DFT results

crystal	symmetry	system	theory	remark	mean phonon-defect scattering rate τ⁻¹ at a frequency of 1 THz [ns⁻¹]	mean phonon-defect scattering rate τ⁻¹ at a frequency of 1.5 THz [ns⁻¹]
ZnInGaO$_{4}$	R3m	Be atom occupying a Ga lattice site, ordered model, charge -1, no free-carrier scattering, 1e20 defects/cm³	r2SCAN + T-matrix and Boltzmann transport	this method missed its lab check on dopants that give free carriers; the defect's scattering is probably a little low; the real, disordered material conducts heat much less well	0.36	2.5